## PbCdSSe [Pmm2]
GGA-PBE results
mean atomic volume: 27.5 Å3/atom

## CoFe₃Pt₈ [P2/m]
EAM (force field) results
remark: not the ground state
mean atomic volume: 13.6 Å3/atom